DFT results

BEEF-vdW gives an Ag_Cu center in hexagonal Cu1 Sb1 Yb1 (P63/mmc) (sublattice concentration 1/8) (remark: doubtful: it includes the strain energy of another functional's geometry) a substitution energy of 0.17 eV.
WC gives an In_Ga center in a sheet of B1 Ga1 N1 P1 (sublattice concentration 1/8) (remark: doubtful: it includes the strain energy of another functional's geometry) a substitution energy of 0.75 eV.
optPBE-vdW predicts that Pt substituting for Si in Cu2CdSiS4 (Pmn21) (1 in 4) (remark: doubtful: it includes the strain energy of another functional's geometry) has a substitution energy of 2.74 eV.
PBEsol gives Cd substituting for Zn in BaLaZn2Si2 (P-3m1) (1 in 8) a substitution energy of 0.35 eV.
N12 predicts that a Si_C center in tetragonal C1 K1 (I41/acd) (sublattice concentration 1/16) (remark: doubtful: it includes the strain energy of another functional's geometry) has a substitution energy of 1.72 eV.
HSE06 predicts that a Hf_Sc center (site 2 of 3) in triclinic S5 Sc5 Se1 (P-1) (sublattice concentration 1/15) has a substitution energy of 1.46 eV.
MS2 predicts that a Ga_Sn center (site 2 of 2) in tetragonal Si5 Sn3 (P-4m2) (sublattice concentration 1/12) (remark: doubtful: it includes the strain energy of another functional's geometry) has a substitution energy of 0.16 eV.
MS0 predicts that a Sc_Ti center in L12 TiRh3 (sublattice concentration 1/8) (remark: doubtful: it includes the strain energy of another functional's geometry) has a substitution energy of 0.45 eV.